Calculated properties

Within PBEsol, a (001) slab of Ba2CoN2 (#139) (film 12.7 angstroms in thickness) is found to have a mean NN distance of 2.154 Å, a z_max − z_min of the slab's atomic positions of 10.07 Å and a closest atom–atom distance of 1.693 Å.

Within PBEsol, Ir-site Os in HfFeIrGa (#216) (site fraction 1/8) is found to have a density of states within about 0.4 eV of the Fermi energy of 0.573 states/eV per atom.

Ta-site Hf in TiTaMo2 (#123) (site fraction 1/8) was studied in mBEEF (remark: doubtful: it includes the strain energy of another functional's geometry), where its energy of substitution equals 0.55 eV.

SrIrNiZn (#160) was studied in PBEsol, where its elastic constant C13 equals 26.71 GPa, its elastic constant C33 equals 107.9 GPa, its elastic constant C44 equals 15.85 GPa, its Poisson's ratio from the Hill-averaged bulk and shear moduli equals 0.323, its isotropic aggregate VP equals 3.876 km/s and its polycrystalline shear wave velocity equals 1.982 km/s.